Ga5Sb2AsSe3 in Pmm2, orthorhombic; PBEsol; Hill shear modulus: 20.44 GPa; VRH Young's modulus: 51.63 GPa; highest Gamma-point phonon wavenumber of the calculated cell: 276.1 1/cm; energy relative to the composition-weighted average of Ga5As3Se3 and Ga5Sb3Se3 in their Pmm2 forms: 10.24 meV/atom; polycrystalline Poisson's ratio ν (Hill average): 0.263; speed of sound (longitudinal, polycrystalline): 3.514 km s⁻¹
Ti3Ta2NbRu6 in I4/mmm, tetragonal, neutral Nb on the Ti site (Nb_Ti) (site 1 of 2), supercell size: 24 atoms, reference: pure elements; r2SCAN; E_f: 1.44 eV
barium fluorosilicate (BaSiF6) in Fm-3m, cubic, neutral Ba vacancy (V_Ba), supercell size: 32 atoms; HSE06; computed largest Eg near the Fermi energy: 7.383 eV; computed electronic gap between occupied and empty levels: 1.094 eV; cell spin magnetic moment: 2 Bohr magnetons; largest atomic spin magnetic moment: 0.204 Bohr magnetons
MnCo2Ni4Pt in Fmm2, orthorhombic; r2SCAN; density of states N(E) averaged over approximately EF ± 0.4 eV: 0.757 states/eV per atom; spin polarization ratio near the Fermi energy: -59.37 %; largest atomic spin magnetic moment: 3.692 Bohr magnetons; energy relative to the composition-weighted average of MnCo2Ni5 and MnCo2Pt5 in their Fmm2 forms: -13.78 meV/atom
Mg2ZnCdSSe3 in Cm, monoclinic; PET-OMat-S (machine-learned potential); atomic volume: 25.8 Å³/atom
Sc2GeTe(11-20) surface in R3m, rhombohedral, 4.0 Å thick; MS-B86bl; conduction band minimum below the vacuum level: 3.70 eV
Mn2FeAl3(110) surface in P4/mmm, tetragonal, 4.0 Å thick; vdW-DF (remark: doubtful: it includes the strain energy of another functional's geometry); surface energy γ: 1.61 J/m2
K2SeSO8 in P1, triclinic; PBEsol; vt (polycrystal): 1.845 km s⁻¹; θD from elastic constants: 239.8 K
stannite Cu2ZnSiTe4 in I-42m, tetragonal, Ge at the Zn position (Ge_Zn), substituted fraction x = 1/4; HSE06 (remark: doubtful: the k-mesh, or the interpolation on it, may be too coarse); computed electronic gap between occupied and empty levels: 0.046 eV
Cr23C6 in Fm-3m, cubic, S at the C position (S_C), substituted fraction x = 1/6; TM; density of states N(E) averaged over approximately EF ± 0.4 eV: 0.892 states/eV per atom
ScHfCo4 in F-43m, cubic, neutral Co vacancy (V_Co), supercell size: 24 atoms; r2SCAN; density of states N(E) averaged over approximately EF ± 0.4 eV: 0.825 states/eV per atom; spin polarization ratio near the Fermi energy: -35.22 %; cell spin magnetic moment: 15.04 Bohr magnetons; largest atomic spin magnetic moment: 1.393 Bohr magnetons
ordered Ni3In0.5Ga0.5 in P4/mmm, tetragonal; SevenNet-l3i5 (machine-learned potential); atomic volume: 12.2 Å³/atom